Calculated properties

chlorinated monoclinic HfO2(-111), with 2.3 terminal Cl and 6.9 bridging Cl per nm², one impact of a neutral 25 eV Ar atom, incident along the normal, aimed at a point 0.1 Å from the highest atom, which is Cl, on a line that passes 0.07 Å from Cl 2.1 Å above the top and 0.70 Å from Hf 0.2 Å below the top, slab at 0 K, at the moment of the greatest force on the projectile / PBEsol on r2SCAN geometries (remark: not checked against measurements; one trajectory, not a mean) / system potential energy measured from that of the unperturbed target and the free projectile 11.99 eV
rearranged form of amorphous SiO2 with F, one impact of a neutral 5 eV F atom, incident along the normal, aimed at a point 0.1 Å from the highest Si atom, on a line that passes 0.89 Å from F 0.8 Å above the top and 0.10 Å from Si 0.4 Å below the top, slab at 0 K, at the moment of the greatest force on the projectile / r2SCAN+rVV10 on r2SCAN geometries (remark: not checked against measurements; one trajectory, not a mean; a learned potential made the glass) / system potential energy measured from that of the unperturbed target and the free projectile 1.64 eV
F-terminated Si(100)-(2×1) (one F per dimer atom), one impact of a neutral 5 eV H atom, incident along the normal, on a line that passes 1.31 Å from Si 2.5 Å below the top and 0.63 Å from Si 3.9 Å below the top, slab at 0 K, at the moment of the greatest force on the projectile / r²SCAN (remark: not checked against measurements; one trajectory, not a mean) / system potential energy measured from that of the unperturbed target and the free projectile 4.34 eV
Mo(110) without adsorbates, one impact of a neutral 25 eV F atom, incident along the normal, on a line that passes 0.87 Å from Mo at the top and 0.84 Å from Mo 2.1 Å below the top, slab at 0 K, at the moment of the greatest force on the projectile / r²SCAN (remark: not checked against measurements; one trajectory, not a mean) / system potential energy measured from that of the unperturbed target and the free projectile 10.80 eV
W(110) without adsorbates, one impact of a neutral 50 eV Ar atom, incident along the normal, on a line that passes 0.87 Å from W at the top and 0.84 Å from W 2.1 Å below the top, slab at 0 K, at the moment of the greatest force on the projectile / PBEsol on r2SCAN geometries (remark: not checked against measurements; one trajectory, not a mean) / system potential energy measured from that of the unperturbed target and the free projectile 28.14 eV
Pt(111) without adsorbates, one impact of a neutral 4 eV Xe atom, 45° off-normal incidence, aimed along a line 0.44 Å from one top-layer Pt atom and 1.89 Å from another, substrate temperature 0 K, at the instant of maximum force on the projectile / r2SCAN+rVV10 on r2SCAN geometries (remark: not checked against measurements; one trajectory, not a mean) / system potential energy measured from that of the unperturbed target and the free projectile 1.09 eV
Cu(111) without adsorbates, one impact of a neutral 75 eV Ar atom, arriving at 90° to the surface plane, directed at a point 0.1 Å from the highest copper atom, line of approach 0.10 Å from top Cu and 1.36 Å from Cu 2.1 Å down from the top, target at 0 K, as the force on the impinging particle reaches its maximum / PBEsol on r2SCAN geometries (remark: not checked against measurements; the pseudopotentials make the closest collision's repulsion too high; one trajectory, not a mean) / system potential energy measured from that of the unperturbed target and the free projectile 45.75 eV
graphite (0001) substrate, one impact of a neutral 42 eV Ar atom, incident along the normal, aimed at a point 0.1 Å from the middle of the widest gap between the top atoms, on a line that passes 1.32 Å from C at the top and 1.36 Å from C at the top, slab at 0 K, at the moment of the greatest force on the projectile / PBEsol on r2SCAN geometries (remark: not checked against measurements; one trajectory, not a mean) / system potential energy measured from that of the unperturbed target and the free projectile 19.76 eV
monolayer of MoS2, one impact of a neutral 5 eV Cl atom, incident along the normal, on a line that passes 1.44 Å from S at the top and 1.89 Å from S at the top, slab at 0 K, at the moment of the greatest force on the projectile / r²SCAN (remark: not checked against measurements; one trajectory, not a mean) / system potential energy measured from that of the unperturbed target and the free projectile 3.71 eV
rearranged amorphous Si3N4 with NH2 and NH groups, one impact of a neutral 15 eV Ar atom, incident along the normal, aimed at a point 0.1 Å from the highest Si atom, on a line that passes 0.60 Å from H 0.7 Å above the top and 0.66 Å from N at the top, slab at 0 K, at the moment of the greatest force on the projectile / r²SCAN (remark: not checked against measurements; one trajectory, not a mean; a learned potential made the glass) / system potential energy measured from that of the unperturbed target and the free projectile 5.07 eV